{"formula": "Ag1 Mg4 Rh1", "sg": "No. 123", "case": "Cu substitutional on Ag, 1-in-4 replacement", "xc": "r²SCAN", "remark": "doubtful", "substitution energy E_sub [eV]": 0.32}
{"formula": "BaSi2", "sg": "P4332", "case": "Sr substituting for Ba, 1 in 8", "xc": "AM05", "remark": "doubtful: it includes the strain energy of another functional's geometry", "substitution energy E_sub [eV]": 0.07}
{"formula": "Mg2Cd3S3Te2", "sg": "R3m", "case": "(11-20) surface, 6.4 Å film", "xc": "GGA-PBEsol", "calculated lowest direct bandgap [eV]": 1.817}
{"formula": "Ca2 Ga2 O5", "sg": "No. 46", "case": "Ge substitutional on O (4-fold site), 1-in-20 replacement", "xc": "optPBE-vdW", "total spin moment per cell [μ_B]": 2, "maximum local spin moment [μ_B]": 0.680}